First-principles data

| crystal | space group | case | functional | remark | result |
|---|---|---|---|---|---|
| hexagonal ordered InSe$_{0.75}$S$_{0.25}$ | P6$_3$mc, #186 | - | r²SCAN + SOC | The undoped crystal's own electrons and holes change the coefficient by 10 μV/K or more up to 10¹⁸ per cm³ at 900 K, and the second set's often at heavier doping and lower temperature too. Those values hang on the gap, and on giving electrons and holes the same relaxation time. r2SCAN usually makes a gap too narrow. HSE06 gives these bands a gap of 1.25 eV | Seebeck coefficient S$_a$ of the undoped material at 600 K -675 μV/K; Seebeck coefficient S$_a$ of the undoped material at 900 K -459 μV/K |
| tetragonal Rh$_4$CrMo$_3$ | I4/mmm, #139 | - | r2SCAN | With all its spins parallel, the crystal lies 46 meV per spin above this order in r2SCAN, which is far more than in the model. So its spins don't follow the model, and none of these values can be relied on | mean spins by Hirshfeld partitioning (Cr) 2.24 μB |
| Co2CrAl | P4/mmm | - | r²SCAN + SOC | - | Co orbital moment for magnetization along the c axis 0.026 Bohr magnetons; Cr orbital moment for magnetization along the c axis 0.003 Bohr magnetons; m$_{orb}$(Co) for M ∥ a 0.023 Bohr magnetons; m$_{orb}$(Cr) for M ∥ a -0.001 Bohr magnetons |
| InCrO3 | R-3 | - | r²SCAN + SOC | - | magnetocrystalline anisotropy constant -0.028 MJ/m³; magnetocrystalline anisotropy energy -0.0099 meV per magnetic atom |
| Ta(110)/LaScO$_3$(010) (orthorhombic perovskite structure) interface | - | - | r²SCAN+rVV10 with HSE06 band edges | - | φ$_{Bn}$ 2.04 eV |
| tetragonal AuCo$_2$Hf$_3$ | P4/mmm, #123 | 197Au Mössbauer parameters | r2SCAN | - | Au quadrupole splitting -0.99 mm/s; main component V$_{zz}$ of the EFG tensor at Au -9.33 ×10²¹ V/m²; electric field gradient asymmetry η at the gold nucleus 0.00 |
| tetragonal AuAgPd$_2$ | I4/mmm, #139 | - | r2SCAN | - | main component V$_{zz}$ of the EFG tensor at Ag 0.20 ×10²¹ V/m² |
| orthorhombic BeCdTe$_2$ | Pmn2$_1$, #31 | - | HSE06 + SOC | - | intrinsic electrical conductivity in the a direction divided by the relaxation time at 900 K 1.3e-05 ×10¹⁸ per Ω m s; conductivity-to-relaxation-time ratio (undoped, b direction, 900 K) 1.2e-05 ×10¹⁸ per Ω m s; conductivity-to-relaxation-time ratio (undoped, c direction, 900 K) 4.9e-06 ×10¹⁸ per Ω m s |
| NbCoGa2 | P4/mmm | - | r²SCAN + SOC | - | magnetocrystalline anisotropy constant -0.12 MJ/m³; magnetocrystalline anisotropy energy -0.043 meV per magnetic atom |
| tetragonal OsBaKO$_4$ | I4mm, #107 | 189Os Mössbauer parameters | r2SCAN | - | quadrupole coupling eQV_zz at the Os site -21.69 mm/s; main component V$_{zz}$ of the EFG tensor at Os -30.5 ×10²¹ V/m²; electric field gradient asymmetry η at the osmium nucleus 0.00 |
| rhombohedral Bi$_2$Te$_3$(0001) on tetragonal BaTe$_3$(100) | - | - | r²SCAN+rVV10 with HSE06 band edges | - | valence-band offset (Bi$_2$Te$_3$ minus BaTe$_3$) 0.12 eV; conduction-band offset (Bi$_2$Te$_3$ minus BaTe$_3$) -1.17 eV |
| Re(0001)/ML InSe | - | - | r²SCAN+rVV10 | the sheet didn't stay whole | vacuum-level shift ΔE$_{vac}$ upon sheet adsorption -0.271 eV |
| cubic GaCoFeHf | F$\bar{4}$3m, #216 | - | r2SCAN | - | total magnetic moment per atom 0.04 Bohr magnetons per atom |
| La2PtZn3 | Pmm2 | - | r2SCAN | - | main component V$_{zz}$ of the EFG tensor at Pt 40.1 ×10²¹ V/m²; electric field gradient asymmetry η at the platinum nucleus 0.12 |
| TeS | P212121 | - | r²SCAN+rVV10 | - | lattice vibrational free energy at 200 K -7 meV atom⁻¹ |
| Th2Zn17-type Fe$_{17}$Y$_2$ | - | - | r²SCAN + SOC | - | Y orbital moment for magnetization along the c axis -0.009 Bohr magnetons; m$_{orb}$(Y) for M ∥ a -0.007 Bohr magnetons |
| Ti4Co2In5 | P2/m | - | r²SCAN + SOC | - | magnetocrystalline anisotropy constant 0.054 MJ/m³; magnetocrystalline anisotropy energy 0.033 meV per magnetic atom |
| Cs2OsO5 | Fmm2 | - | r²SCAN+rVV10 | - | magnitude of the Os quadrupole coupling constant 871 MHz; highest NQR transition frequency for Os 461 MHz |
| Sr2Co3 | P-3m1 | - | r²SCAN + SOC | - | magnetocrystalline anisotropy constant 0.032 MJ/m³; magnetocrystalline anisotropy energy 0.0084 meV per magnetic atom |
| monoclinic SrSO$_4$ | P2$_1$/c, #14 | temp. 300 K | r2SCAN | - | median phonon MFP for thermal transport 8.9 nm |
| monoclinic IrPd$_3$Ag$_3$O$_8$ | C2/m, #12 | - | r2SCAN | - | magnitude of the Ir spin magnetic moment with spin-orbit coupling 0.38 Bohr magnetons |
| LiNiRhO4 | Imma | - | HSE06 | - | calculated band gap 0.76 eV |
| Li4GeO4 | Cmcm | holes | HSE06 + SOC | - | thermopower at 900 K for a doping level of 1e+18 cm⁻³ 874 μV/K; thermopower at 900 K for a doping level of 1e+19 cm⁻³ 676 μV/K; thermopower at 900 K for a doping level of 1e+20 cm⁻³ 478 μV/K; thermopower at 900 K for a doping level of 1e+21 cm⁻³ 284 μV/K |
| hexagonal Al$_3$Ir$_2$CoZr$_3$ | P$\bar{6}$2m, #189 | - | r2SCAN | - | asymptotic Curie temperature -45 K |
| hexagonal IrNiTa | P6$_3$/mmc, #194 | - | r2SCAN | - | main component V$_{zz}$ of the EFG tensor at Ir -25.2 ×10²¹ V/m²; electric field gradient asymmetry η at the iridium nucleus 0.00; magnitude of the Ir quadrupole coupling constant 497 MHz; highest NQR transition frequency for Ir 249 MHz |
| cubic PbS(100) on hexagonal perovskite Ba$_5$Ta$_4$O$_{15}$(0001) | - | - | r²SCAN+rVV10 with HSE06 band edges | this method missed its lab check | conduction-band offset (PbS minus Ba$_5$Ta$_4$O$_{15}$) -1.19 eV |
| triclinic BaRhS$_2$O$_8$ | P$\bar{1}$, #2 | - | r2SCAN | - | effective electron mass at 15° to the a* axis 13 m_e; effective mass of electrons at an angle of 9° to the crystallographic b axis 22 m_e |
| monoclinic CoO$_2$F$_2$ | P2/c, #13 | - | r²SCAN+U+rVV10 | - | total magnetic moment per atom 0.60 Bohr magnetons per atom |
| β-MgMoO4 | C2/m | at 300 K | r2SCAN | - | frequency at 90% cumulative lattice thermal conductivity 241 1/cm |
| monoclinic Ga$_4$Pt$_2$Zr$_3$ | C2/m, #12 | - | r2SCAN | - | main component V$_{zz}$ of the EFG tensor at Pt 9.61 ×10²¹ V/m²; electric field gradient asymmetry η at the platinum nucleus 0.40 |
| Ru2Rh3Pt | Cmcm | - | r2SCAN | - | main component V$_{zz}$ of the EFG tensor at Pt 2.63 ×10²¹ V/m²; electric field gradient asymmetry η at the platinum nucleus 0.05 |
| rhombohedral IrCa$_3$NaO$_6$ | R$\bar{3}$c, #167 | - | r2SCAN | - | main component V$_{zz}$ of the EFG tensor at Ir 24.6 ×10²¹ V/m²; electric field gradient asymmetry η at the iridium nucleus 0.24; magnitude of the Ir quadrupole coupling constant 486 MHz; highest NQR transition frequency for Ir 246 MHz |